Computed values

Crystal & Symmetry & Case & Theory & Density of states within about 0.2 eV of the Fermi energy [states/eV per atom] \\
\hline
NbW3Mo8 & Cmmm & (010) surface, 9.4 Å film & r²SCAN & 0.675 \\